Simulation summary

According to MS0, neutral fluorine in an interstitial position in Cd3S2Se in P63mc, hexagonal (36-atom host supercell, chemical potentials taken from the elemental phases) (remark: doubtful: it includes the strain energy of another functional's geometry) has a formation energy of -1.09 eV.
According to SevenNet-0 (machine-learned potential), a neutral N vacancy (site 4 of 4) in Hf5VC2N4 in P3m1 (48-atom cell, from the pure elements) has a formation energy of 1.81 eV.
According to PET-MAD-S 1.6 (machine-learned potential), neutral krypton in an interstitial position in SrFrF3 in Pm-3m, cubic (35-atom host supercell, chemical potentials taken from the elemental phases) has a formation energy of 2.29 eV.
According to r²SCAN, neutral interstitial lanthanum in NiLaGe in P4/nmm, tetragonal (24-atom host supercell, chemical potentials taken from the elemental phases) has a formation energy of 2.41 eV.
At the SevenNet-0+D3(BJ) (machine-learned potential) level, neutral interstitial oxygen in Cu2SrB2O6 in I4/mcm, tetragonal (44-atom host supercell, chemical potentials taken from the elemental phases) (remark: not the ground state) shows a formation energy of 0.35 eV.
According to r²SCAN, a neutral Na vacancy in K2NaFeF6 in Fm-3m (40-atom cell, from the pure elements) (remark: doubtful) has a formation energy of 5.67 eV.
According to LDA, a neutral missing yttrium atom (next to 3 P and 3 S) in Y8P3S4 in C2/m, monoclinic (30-atom host supercell, chemical potentials taken from the elemental phases) (remark: doubtful: it includes the strain energy of another functional's geometry) has a formation energy of 4.13 eV.
At the r²SCAN level, a neutral missing molybdenum atom in ZnMoZrHf in F-43m, cubic (32-atom host supercell, chemical potentials taken from the elemental phases) shows a formation energy of 0.79 eV.